Simulation summary

Task: estimate the HSE06 hybrid DFT result for ScInS2 (space group R-3m).
Answer: E_form -1.45 eV atom⁻¹

Q: What does r2SCAN+rVV10 give for Co2Al9 (space group P21/c) (without spin polarization)?
A: The E_form is -0.28 eV atom⁻¹.
Experimentally, Co2Al9 (P21/c) has a formation enthalpy of -330 kJ/mol.

Q: What does r2SCAN meta-GGA give for ScCd5 (space group Cmmm)?
A: The E_form is -0.16 eV atom⁻¹.

Task: estimate the r2SCAN+rVV10 result for CaBe2N2 (space group I4/mcm).
Answer: E_form -1.32 eV atom⁻¹

Q: What does r2SCAN meta-GGA give for Ti6GaSb (space group Pm-3)?
A: The E_form is -0.38 eV atom⁻¹.

Q: What does r2SCAN meta-GGA give for V15SbSi8O56 (space group R3)?
A: The E_form is -2.52 eV atom⁻¹.

Q: What does r2SCAN meta-GGA give for Ta16CdC8As7 (space group P-6m2)?
A: The E_form is -0.60 eV atom⁻¹.

Task: estimate the r2SCAN meta-GGA result for Zn15Ge16SbP32 (space group I-4).
Answer: E_form -0.22 eV atom⁻¹